Calculated properties

DD-PBE0 on r2SCAN+rVV10 geometries run on (111)-oriented BaTiO3/CaTiO3 perovskite superlattice, 1 and 1 cation planes in turn, stress-free, space group R3 (remark: not checked against measurements) finished: theoretical band gap = 4.14 eV
LDA run on bilayer of BiTeI (Te-Bi-I from the bottom) on BiTeI (I-Bi-Te from the bottom) in AcB AcB stacking, sites lettered from the bottom, anions in capitals (remark: not checked against measurements) finished: theoretical band gap = 0.89 eV
HSE06 on r2SCAN+rVV10 geometries run on rock salt Zn0.67Mg0.33O with Ca on 4.17% of the cation sites, stress-free, one quasi-random Zn30Mg16Ca2O48 cell (remark: this method missed its lab check) finished: theoretical band gap (counting any defect levels) = 3.58 eV
HSE06 run on monoclinic HfO2 of space group P21/c doped with Sc at a 6.25% cation-site fraction and H at a 3.12% anion-site fraction, stress-free, one quasi-random Hf30Sc2O62H2 cell (remark: not checked against measurements) finished: theoretical band gap (counting any defect levels) = 5.83 eV
PBEsol run on tetragonal (P42/nmc) ZrO2 with S on 1.56% of the anion sites, stress-free, Zr32O63S cell (remark: not checked against measurements; the tetragonal cell is distorted, and is tetragonal only on average; the atoms moved further after the cell was relaxed, which leaves some stress) finished: theoretical band gap (counting any defect levels) = 3.32 eV
HSE06 run on wz-ZnS with a cation-site Cd concentration of 41.7%, stress-free, one quasi-random Zn28Cd20S48 cell (remark: this method missed its lab check) finished: theoretical band gap (counting any defect levels) = 2.72 eV
optB86b-vdW run on an antiparallel bilayer of CdCl2 on GaSe in AbbA CbA stacking, sites lettered from the bottom, anions in capitals, strained to a common lattice (remark: not checked against measurements) finished: theoretical band gap = 1.63 eV
HSE06 on r2SCAN+rVV10 geometries run on single quintuple layer of Ga2SeTe2 in the α-In2Se3 type with Te-Ga-Se-Ga-Te atomic sheets from the bottom, relaxed from a polar start, fourfold metal below and sixfold above (remark: not checked against measurements; the polar form has no barrier to reversal; another form is lower than the polar one) finished: theoretical band gap = 1.23 eV
HSE06 on r2SCAN+rVV10 geometries run on polar orthorhombic Hf0.5Zr0.5O2 (space group Pca2₁), (101) film at 0% biaxial strain, one quasi-random Hf16Zr16O64 cell, uniform polarization reversal with oxygen crossing the cation planes, through Pbcm finished: theoretical band gap (at the transition state) = 5.68 eV
r2SCAN+rVV10 run on Mg-doped rocksalt ZnS with 8.33% of the cation sites substituted, stress-free, one quasi-random Zn44Mg4S48 cell (remark: the same calculation in HSE06 missed its lab check) finished: theoretical band gap (counting any defect levels) = 0.75 eV
HSE06 on r2SCAN+rVV10 geometries run on antipolar orthorhombic (Pbca) Hf0.5Zr0.5O2 with Tm on 6.25% of the cation sites and compensating vacancies on 1.56% of the O sites, stress-free, one quasi-random Hf15Zr15Tm2O63 cell (remark: not checked against measurements; 4f levels left out) finished: theoretical band gap (counting any defect levels) = 5.03 eV
r2SCAN run on orthorhombic antipolar ZrO2 (space group No. 61, Pbca) containing cerium on 12.5% of its cation sites, clamped to the polar phase's (001) plane at -2% biaxial strain, in its own lowest orientation, one quasi-random Zr28Ce4O64 cell (remark: not checked against measurements) finished: theoretical band gap (counting any defect levels) = 2.38 eV
r2SCAN+rVV10 run on an NbOI2-type monolayer of NbOCl2, at -2% biaxial strain, relaxed from a polar start (remark: not checked against measurements; it has no polar well) finished: theoretical band gap = 1.04 eV
LDA run on MgO in the rock-salt structure with Zn occupying 1 of the 16 Mg sites in the cell, stress-free, space group Im-3m (remark: not checked against measurements) finished: theoretical band gap = 4.57 eV
HSE06 on r2SCAN+rVV10 geometries run on antipolar Pbca-ZrO2 with 6.25% of the host cations replaced by neodymium and 1.56% of the oxygen sites left vacant to compensate, clamped to the polar phase's (001) plane at +2% biaxial strain, in its own lowest orientation, one quasi-random Zr30Nd2O63 cell (remark: not checked against measurements; 4f levels left out) finished: theoretical band gap (counting any defect levels) = 5.01 eV
LDA run on layered hexagonal (held flat) AlN with Mg on 16.7% of the cation sites and Ge on 16.7% of the cation sites, stress-free, one quasi-random Al32Mg8Ge8N48 cell (remark: the same calculation in HSE06 missed its lab check) finished: theoretical band gap (counting any defect levels) = 1.71 eV
HSE06 on r2SCAN+rVV10 geometries run on wurtzite AlN alloyed with Ca and Zr at 16.7% and 16.7% of the cation sites, respectively, (0001) film at +2% biaxial strain, one quasi-random Al32Ca8Zr8N48 cell, uniform polarization reversal through the layered hexagonal structure finished: theoretical band gap (at the transition state) = 1.61 eV
rev-vdW-DF2 run on bilayer of GaSe-type GaInS2 (S-Ga-In-S from the bottom) on PtSe2 in AbC AbbA stacking, sites lettered from the bottom, anions in capitals, strained to a common lattice (remark: not checked against measurements) finished: theoretical band gap = 1.20 eV
LDA run on polar Pca2₁ phase of Hf0.5Zr0.5O2 with 12.5 cat.% La and compensating vacancies on 3.12% of O sites, clamped to the polar phase's (001) plane at -2% biaxial strain, in its own lowest orientation, one quasi-random Hf14Zr14La4O62 cell (remark: not checked against measurements) finished: theoretical band gap (counting any defect levels) = 3.73 eV
DD-PBE0 on r2SCAN+rVV10 geometries run on perovskite BaTiO3 with 4 Ca for Ba and 4 Zr for Ti in 8 formula units, one quasi-random cell, stress-free, space group P1 (remark: not checked against measurements) finished: theoretical band gap = 4.35 eV
PBEsol run on antipolar o-Hf0.5Zr0.5O2 (Pbca) with 3.12% of cation sites occupied by La and 3.12% by P, stress-free, one quasi-random Hf15Zr15LaPO64 cell (remark: not checked against measurements) finished: theoretical band gap (counting any defect levels) = 3.64 eV
r2SCAN+rVV10 run on (Mg, Mo) co-doped layered hexagonal GaN with 6.25% Mg and 2.08% Mo on the cation sites, layers held flat, stress-free, one quasi-random Ga44Mg3MoN48 cell (remark: the same calculation in HSE06 missed its lab check) finished: theoretical band gap (counting any defect levels) = 1.18 eV
HSE06 on r2SCAN+rVV10 geometries run on a bilayer of GaSe-type In2SSe (S-In-In-Se from the bottom) in AbbA BaaB stacking, sites lettered from the bottom, anions in capitals (remark: not checked against measurements) finished: theoretical band gap = 2.06 eV
HSE06 on r2SCAN+rVV10 geometries run on antiparallel-stacked AlS bilayer (GaSe structure) in AbbA/CbbC stacking, sites lettered from the bottom, anions in capitals (remark: not checked against measurements) finished: theoretical band gap = 2.60 eV
HSE06 on r2SCAN+rVV10 geometries run on polar Pca2₁ phase of ZrO2 with 6.25 cat.% La and compensating vacancies on 1.56% of O sites, (001) film at -3% biaxial strain, one quasi-random Zr30La2O63 cell, uniform polarization reversal with oxygen crossing the cation planes, through Pbcm finished: theoretical band gap (at the transition state) = 4.75 eV
DD-PBE0 on r2SCAN+rVV10 geometries run on perovskite SrZrO3 with 4 Sn for Zr in 8 formula units, one quasi-random cell, stress-free, space group P-1 (remark: not checked against measurements) finished: theoretical band gap = 5.53 eV
HSE06 on r2SCAN+rVV10 geometries run on 1L-Al2Se3 (α-In2Se3 type), relaxed from a polar start, fourfold metal below and sixfold above (remark: not checked against measurements) finished: theoretical band gap = 2.38 eV
r2SCAN run on antipolar Pbca-Hf0.5Zr0.5O2 with 3.12% of the host cations replaced by barium and 1.56% of the oxygen sites left vacant to compensate, clamped to the polar phase's (111) plane at 0% biaxial strain, in its own lowest orientation, one quasi-random Zr16Hf15BaO63 cell (remark: not checked against measurements) finished: theoretical band gap (counting any defect levels) = 4.40 eV
r2SCAN run on La,Nb:HfO2, orthorhombic Pbcn, 6.25% La + 6.25% Nb on cation sites, clamped to the polar phase's (001) plane at 0% biaxial strain, in its own lowest orientation, one quasi-random Hf28La2Nb2O64 cell (remark: not checked against measurements) finished: theoretical band gap (counting any defect levels) = 3.85 eV
HSE06 on r2SCAN+rVV10 geometries run on polar Pca2₁ phase of HfO2 with 6.25 cat.% Tm and compensating vacancies on 1.56% of O sites, stress-free, one quasi-random Hf30Tm2O63 cell, uniform polarization reversal with the polar and spacer layers swapping roles (remark: another path to the same state is lower; 4f levels left out) finished: theoretical band gap (at the transition state) = 5.15 eV
r2SCAN+rVV10 run on Mg/Ta co-substituted Hf0.5Zr0.5O2 (monoclinic, P21/c) with cation fractions of 3.12% and 6.25%, respectively, stress-free, one quasi-random Zr15Hf14Ta2MgO64 cell (remark: not checked against measurements) finished: theoretical band gap (counting any defect levels) = 4.07 eV
DD-PBE0 on r2SCAN+rVV10 geometries run on Ruddlesden-Popper Ca4Zr3O10, (001) film at +2% biaxial strain, space group Pc (remark: not checked against measurements; the Ruddlesden-Popper cell can't hold tilts that may lower it) finished: theoretical band gap = 6.02 eV